With DFT (r2SCAN), we obtain for orthorhombic BaCu3Se3 in Cmcm a volume per atom of 22 Å³ per atom.

Calculations on tetragonal Th2RuPdSb4 in P-4m2 with DFT (PBEsol) yield a volume per atom of 23 Å³ per atom.